First-principles data

At the DFT-HSE06 level, Sn3Si7 (tin silicide) (space group Imm2, no. 44) shows a D(E) averaged from about 0.2 eV below to about 0.2 eV above E_F of 0.046 states/eV per atom.
At the MS1 level, the Ca-Sn compound CaSn4 (space group I4/mmm, no. 139) shows a mean atomic volume of 30.2 Å^3/atom.
At the DFT-r2SCAN level, KTaO3 (space group Amm2) shows an average ε_∞ of 4.911 and an orientationally averaged refractive index in the long-wavelength limit of 2.216. Experimentally, KTaO3 (Pm-3m) has an electronic permittivity of 4.592. Experimentally, KTaO3 (cubic, Pm-3m) has a refractive index of 2.24 (single crystal, at 623 nm).
According to SevenNet-l3i5 (machine-learned potential), the Mg-Ir-Al compound Mg2IrAl3 (space group R-3m, no. 166) has an E_form of -0.45 eV per atom.
According to MACE-MPA-0 (machine-learned potential), NaLi2Zr3Rh3Sn3 (space group Imm2) has a shear modulus (VRH average) of 58.38 GPa, an E_VRH of 151.6 GPa, a highest phonon frequency at q = 0 for the cell used in the calculation of 421.6 1/cm, a formation energy referenced to the F-43m phases of LiZrRhSn and NaZrRhSn of 5.505 meV atom⁻¹, a Poisson's ratio (Voigt–Reuss–Hill average) of 0.298 and a polycrystalline P-wave velocity of 5.089 km/s.
At the DFT-HSE06 level, Al2InBP4 (space group R3m, no. 160) shows a calculated E_gap of 0.97 eV.
According to DFT-PBEsol, Zn2SnSiAs4 (space group I-4) has a lowest zone-centre optic mode frequency (negative when imaginary) of 64.93 1/cm, an average κ_L at 300 K of 13.36 W/(m·K), a 300 K lattice thermal conductivity (LTC) transverse to the c axis of 13.48 W/(m·K), a phonon thermal conductivity along the c-axis at 300 K of 13.12 W/(m·K) and an isotopically pure lattice thermal conductivity κ_pure at 300 K, averaged over x, y and z of 13.72 W/(m·K).
At the HSE06+D3 level, CaMn2O8 (calcium manganese oxide) (space group P-3m1, no. 164) (remark: doubtful: it relaxed to a cell whose proportions differ from the given one's by over 8%) shows a calculated E_gap of 3.11 eV.
According to PBEsol+SOC, WO3 (tungsten oxide) (space group Pm-3m, no. 221) (ε_biax = +2.4% in the (111) plane) has a lowest zone-centre optic mode frequency (negative when imaginary) of -323.8 1/cm.
According to DFT-HSE06, Ta2Ti3Ge (tantalum titanium germanide) (space group R-3m, no. 166) has an E_form of -0.11 eV per atom.
According to DFT (LDA), SrCuInS3 (strontium copper indium sulfide) (space group Cmcm, no. 63) (remark: doubtful: it includes the strain energy of another functional's geometry) has an E_form of -1.09 eV per atom.
According to PET-OMAD-S (machine-learned potential), CaMgPd2Si2 (space group P-3m1) has a B_0 of 86 GPa.
At the DFT-HSE06 level, Na2K3Br5 (sodium potassium bromide) (space group C2/m, no. 12) shows a calculated E_g^dir of 5.404 eV.
According to DFT-PBEsol, the Zr-Sc compound ZrSc (space group Pmma, no. 51) (3/3 SL) has a D(E) averaged from about 0.4 eV below to about 0.4 eV above E_F of 1.314 states/eV per atom.
According to DFT-HSE06, In2B5N6P (space group R3m) (on the lattice of Ga2B5N6P) has a D(E) averaged from about 0.4 eV below to about 0.4 eV above E_F of 0.093 states/eV per atom.
At the DFT-PBEsol level, the Pt-Mg-Ga compound Pt2MgGa (space group P4/mmm, no. 123) shows a second-order elastic constant C13 of 141.4 GPa, a second-order elastic constant C33 of 212.9 GPa, a second-order elastic constant C44 of 73.43 GPa, a free-carrier plasma energy averaged over all directions of 6.416 eV, an intraband plasma energy for polarisation parallel to the basal plane of 6.180 eV and an intraband plasma frequency ω_p (E ∥ c) of 6.865 eV.
At the DFT-PBEsol level, the Pd-Pt compound PdPt (space group R-3m, no. 166) shows a mean atomic volume of 14.8 Å^3/atom.
According to DFT-r2SCAN, Ba2CaMgC4O12 (space group Pm) (remark: without LO-TO splitting) has a highest-frequency Γ mode without LO–TO splitting of 1534 1/cm.
At the OFR2 level, ScIn2AlN4 (scandium indium aluminum nitride) (space group Cmmm, no. 65) (under 1.5 GPa) shows a calculated E_gap of 1.15 eV.
At the r2SCAN+rVV10 level, KCoO2 (potassium cobalt oxide) (space group P4/nmm, no. 129) (ε_biax = -1% in the (001) plane) (remark: not the ground state) shows a net magnetic moment μ of 1.00 μB per atom.
According to DFT-r2SCAN, LiBC4As4 (space group P-43m) (remark: without LO-TO splitting) has a highest-frequency Γ mode without LO–TO splitting of 1350 1/cm.
At the DFT (LDA) level, HgMg2SeTe2 (space group P1, no. 1) shows a mean atomic volume of 30.9 Å^3/atom.
According to MACE-MPA-0 (machine-learned potential), Au2InAl3 (space group P-4m2) has a second-order elastic constant C44 of 33.23 GPa, a Poisson's ratio (Voigt–Reuss–Hill average) of 0.342, a polycrystalline P-wave velocity of 3.918 km/s, an aggregate shear-wave velocity V_S of 1.922 km/s and a Debye temperature from elastic wave velocities of 236.5 K.
According to rVV10, Sn3S5Se (space group P3m1, no. 156) (remark: doubtful: it relaxed to a cell whose proportions differ from the given one's by over 8%; without LO-TO splitting) has a highest-frequency Γ mode without LO–TO splitting of 314 1/cm.